First-principles data

Stillinger-Weber (force field) gives HgZn2STe2 (space group P3m1) a lowest optical phonon at the zone centre (negative if imaginary) of 41.86 cm⁻¹.
optB86b-vdW gives LiPtIn2 (space group Fm-3m) a lowest optical phonon at the zone centre (negative if imaginary) of 107.4 cm⁻¹.
PBE gives hexagonal MoPb$_{2}$ (space group P6$_{2}$22) a lowest optical phonon at the zone centre (negative if imaginary) of 43.79 cm⁻¹.
PBEsol gives 2H-SiC (biaxial ε$_{∥}$ = -0.75%, (0001) plane) a lowest optical phonon at the zone centre (negative if imaginary) of 251.6 cm⁻¹.
PBEsol gives cubic Cd$_{3}$SiO (space group Pm-3m) a lowest optical phonon at the zone centre (negative if imaginary) of -84.80 cm⁻¹.
PET-OMat-S (machine-learned potential) gives HfNbO4 (space group Pmn2_1) a lowest optical phonon at the zone centre (negative if imaginary) of 71.61 cm⁻¹.
SevenNet-0 (machine-learned potential) gives hexagonal InAlSn$_{4}$P$_{2}$ (space group P-6m2) a lowest optical phonon at the zone centre (negative if imaginary) of 28.44 cm⁻¹.
PET-OMat-S (machine-learned potential) predicts that BiGa2N12Sc8Y (space group C2/m) has a lowest optical phonon at the zone centre (negative if imaginary) of -190.4 cm⁻¹.
SevenNet-0 (machine-learned potential) predicts that orthorhombic YZrPt$_{2}$ (space group Amm2) has a lowest optical phonon at the zone centre (negative if imaginary) of 42.89 cm⁻¹.
PET-MAD-S 1.6 (machine-learned potential) predicts that tetragonal LuTlTe$_{2}$ (space group I4/mcm) has a lowest optical phonon at the zone centre (negative if imaginary) of 20.75 cm⁻¹.
MACE-MPA-0 (machine-learned potential) predicts that tetragonal V$_{2}$ZrSi$_{2}$ (space group I4/mmm) has a lowest optical phonon at the zone centre (negative if imaginary) of 116.0 cm⁻¹.
PBE gives tetragonal TaRu$_{2}$Al (space group P4/mmm) ([100], [001] shear strain component = +3.6%) a lowest optical phonon at the zone centre (negative if imaginary) of 133.1 cm⁻¹.
vdW-DF-cx predicts that hcp Mg (space group P6$_{3}$/mmc) (under biaxial strain of -2.4% in the (11-20) plane, other dimensions fixed) has a lowest optical phonon at the zone centre (negative if imaginary) of 153.8 cm⁻¹.
GFN1-xTB (tight binding) predicts that zinc-blende InN (-1% [111] uniaxial strain) has a lowest optical phonon at the zone centre (negative if imaginary) of 426.0 cm⁻¹.
PBEsol predicts that rhombohedral InAlSe$_{3}$ (space group R-3) has a lowest optical phonon at the zone centre (negative if imaginary) of 57.79 cm⁻¹.
PBE gives orthorhombic ScNbN$_{2}$O (space group Cmmm) (+1% [010] uniaxial strain) a lowest optical phonon at the zone centre (negative if imaginary) of 79.38 cm⁻¹, a mean electronic relative permittivity of 6.461 and a long-wavelength refractive index (mean over directions) of 2.542.
PBE predicts that phase III KNO$_{3}$ has a lowest optical phonon at the zone centre (negative if imaginary) of 68.95 cm⁻¹, a mean electronic relative permittivity of 2.133, a long-wavelength refractive index (mean over directions) of 1.460 and a birefringence (extraordinary less ordinary index) of -0.202. In experiments on KNO3 (Pnma), the refractive index is 1.335 (at 589 nm, lower of two listed indices). In experiments on KNO3 (niter, Pnma), the size of the birefringence is 0.172 (single crystal, at 589 nm).
r2SCAN predicts that orthorhombic Sc$_{3}$AlN$_{4}$ (space group Pmmm) (biaxial ε$_{∥}$ = +1.5%, (100) plane) (remark: doubtful: two programs disagree under PBEsol) has a lowest optical phonon at the zone centre (negative if imaginary) of -158.2 cm⁻¹.
MACE-MPA-0 (machine-learned potential) gives Cr4O5 (space group Cmcm) a lowest optical phonon at the zone centre (negative if imaginary) of -45.94 cm⁻¹.
MACE-MPA-0 (machine-learned potential) gives GeSi3 (space group Pmn21) (+0.75% biaxial strain in the (001) plane) a lowest optical phonon at the zone centre (negative if imaginary) of 103.4 cm⁻¹.
PET-OMat-S (machine-learned potential) gives Al2PSb (space group R3m) (at 8 GPa) a lowest optical phonon at the zone centre (negative if imaginary) of 50.96 cm⁻¹.
PBEsol gives Ga2AlAs3 (space group P3m1) (+1.5% biaxial strain in the (0001) plane) a lowest optical phonon at the zone centre (negative if imaginary) of 54.33 cm⁻¹.
PET-OMAD-S (machine-learned potential) predicts that hexagonal MoN (space group P6$_{3}$/mmc) (under biaxial strain of -2.4% in the (0001) plane, other dimensions fixed) has a lowest optical phonon at the zone centre (negative if imaginary) of 130.1 cm⁻¹.
PET-OMAD-S (machine-learned potential) predicts that fluorite-type ScH2 (space group Fm-3m) has a lowest optical phonon at the zone centre (negative if imaginary) of 1045 cm⁻¹.